Simulation summary

cubic Ba6In2N (Fm-3m, #225)
functional: r2SCAN meta-GGA
mean Bader charge (Ba): 1.02 e
mean Bader charge (In): -1.98 e
mean Bader charge (N): -1.84 e

tetragonal Rb2AlHF4 (P4/mmm, #123)
functional: r2SCAN meta-GGA
mean Bader charge (Rb): 0.91 e
mean Bader charge (Al): 2.57 e
mean Bader charge (H): -0.79 e
mean Bader charge (F): -0.90 e

orthorhombic Ca2VO4 (Pbam, #55)
functional: r2SCAN+U
mean Bader charge (Ca): 1.56 e
mean Bader charge (V): 2.20 e
mean Bader charge (O): -1.33 e

rhombohedral Ag3Sc3TiS8 (R-3m, #166)
functional: r2SCAN meta-GGA
mean Bader charge (Ag): 0.55 e
mean Bader charge (Sc): 1.87 e
mean Bader charge (Ti): 1.92 e
mean Bader charge (S): -1.15 e

CdI2-type nickel dioxide
functional: r2SCAN+U+rVV10
mean Bader charge (Ni): 1.54 e
mean Bader charge (O): -0.77 e

orthorhombic YIrSb (Pnma, #62)
functional: r2SCAN meta-GGA
mean Bader charge (Y): 1.73 e
mean Bader charge (Ir): -1.62 e
mean Bader charge (Sb): -0.11 e

Sr3In8Ge3 (Immm)
functional: r2SCAN meta-GGA
mean Bader charge (Sr): 1.36 e
mean Bader charge (In): -0.29 e
mean Bader charge (Ge): -0.60 e

Ca2PdCuSb2 (P-6m2)
functional: r2SCAN meta-GGA
mean Bader charge (Ca): 1.45 e
mean Bader charge (Pd): -0.85 e
mean Bader charge (Cu): -0.27 e
mean Bader charge (Sb): -0.89 e

monoclinic LaIrC2 (Cc, #9)
functional: r2SCAN meta-GGA
mean Bader charge (La): 1.76 e
mean Bader charge (Ir): -0.23 e
mean Bader charge (C): -0.76 e

orthorhombic Ba7BiS5 (Cmcm, #63)
functional: r2SCAN+rVV10
mean Bader charge (Ba): 1.34 e
mean Bader charge (Bi): -1.85 e
mean Bader charge (S): -1.48 e

K2Zn3(SeO3)4 (C2/c)
functional: r2SCAN meta-GGA
mean Bader charge (K): 0.89 e
mean Bader charge (Zn): 1.37 e
mean Bader charge (Se): 2.04 e
mean Bader charge (O): -1.17 e

Ca3Ni2In3 (C2/m)
functional: r2SCAN meta-GGA
mean Bader charge (Ca): 1.33 e
mean Bader charge (Ni): -0.81 e
mean Bader charge (In): -0.79 e

orthorhombic InCrSe3 (Pnma, #62)
functional: r2SCAN+rVV10
mean Bader charge (In): 1.12 e
mean Bader charge (Cr): 1.27 e
mean Bader charge (Se): -0.80 e

rhombohedral ScMn2Co9 (R-3m, #166)
functional: r2SCAN meta-GGA
mean Bader charge (Sc): 1.61 e
mean Bader charge (Mn): 0.62 e
mean Bader charge (Co): -0.32 e

CaPdAg3 (P21/m)
functional: r2SCAN meta-GGA
mean Bader charge (Ca): 1.37 e
mean Bader charge (Pd): -0.58 e
mean Bader charge (Ag): -0.26 e

tetragonal PbAcInCl6 (P42nm, #102)
functional: r2SCAN+rVV10
mean Bader charge (Pb): 1.37 e
mean Bader charge (In): 0.83 e
mean Bader charge (Ac): 2.27 e
mean Bader charge (Cl): -0.74 e

rhombohedral YFe (R-3m, #166)
functional: r2SCAN+rVV10
mean Bader charge (Y): 1.24 e
mean Bader charge (Fe): -1.24 e

monoclinic RhPd3Ge4 (Pm, #6)
functional: r2SCAN meta-GGA
mean Bader charge (Rh): -0.44 e
mean Bader charge (Pd): -0.36 e
mean Bader charge (Ge): 0.38 e

triclinic C14H17NO (P-1, #2)
functional: r2SCAN+rVV10
mean Bader charge (C): 0.03 e
mean Bader charge (H): 0.06 e
mean Bader charge (O): -0.79 e
mean Bader charge (N): -0.69 e

tetragonal HfFeGe (I4/mmm, #139)
functional: r2SCAN meta-GGA
mean Bader charge (Hf): 1.44 e
mean Bader charge (Fe): 0.04 e
mean Bader charge (Ge): -1.48 e

tetragonal Ba2Ag4Zn3In (P-4m2, #115)
functional: r2SCAN meta-GGA
mean Bader charge (Ba): 1.28 e
mean Bader charge (Ag): -0.61 e
mean Bader charge (Zn): -0.03 e
mean Bader charge (In): -0.01 e

tetragonal CuGa3 (P4/mmm, #123)
functional: r2SCAN meta-GGA
mean Bader charge (Cu): -0.16 e
mean Bader charge (Ga): 0.05 e

cubic hafnium pyrovanadate (Pa-3, #205)
functional: r2SCAN meta-GGA
mean Bader charge (Hf): 2.81 e
mean Bader charge (V): 2.33 e
mean Bader charge (O): -1.07 e

NbRhPt4 (C2/m)
functional: r2SCAN meta-GGA
mean Bader charge (Nb): 1.69 e
mean Bader charge (Rh): 0.02 e
mean Bader charge (Pt): -0.43 e

triclinic Li4HP5O15 (P-1, #2)
functional: r2SCAN meta-GGA
mean Bader charge (Li): 0.92 e
mean Bader charge (H): 0.68 e
mean Bader charge (P): 3.88 e
mean Bader charge (O): -1.58 e

ZrNiAl (P-62m)
functional: r2SCAN meta-GGA
mean Bader charge (Zr): 1.49 e
mean Bader charge (Ni): -2.41 e
mean Bader charge (Al): 0.91 e

CaMgAuAl (Amm2)
functional: r2SCAN meta-GGA
mean Bader charge (Ca): 1.36 e
mean Bader charge (Mg): 1.33 e
mean Bader charge (Au): -3.15 e
mean Bader charge (Al): 0.47 e

tetragonal Zr4MoPd3 (P4/mmm, #123)
functional: r2SCAN meta-GGA
mean Bader charge (Zr): 1.40 e
mean Bader charge (Mo): -1.19 e
mean Bader charge (Pd): -1.47 e

Zr4TiZn7 (P-1)
functional: r2SCAN meta-GGA
mean Bader charge (Zr): 1.15 e
mean Bader charge (Ti): 0.85 e
mean Bader charge (Zn): -0.78 e

orthorhombic CrCm2SbO7 (Imma, #74)
functional: r2SCAN+U
mean Bader charge (Cr): 1.91 e
mean Bader charge (Cm): 2.14 e
mean Bader charge (Sb): 3.06 e
mean Bader charge (O): -1.32 e

rhombohedral germanium triphosphide (R-3m, #166)
functional: r2SCAN meta-GGA
mean Bader charge (Ge): 0.59 e
mean Bader charge (P): -0.20 e

monoclinic NaPb2PuCl8 (P2/m, #10)
functional: r2SCAN+U
mean Bader charge (Na): 0.90 e
mean Bader charge (Pb): 1.36 e
mean Bader charge (Pu): 2.08 e
mean Bader charge (Cl): -0.71 e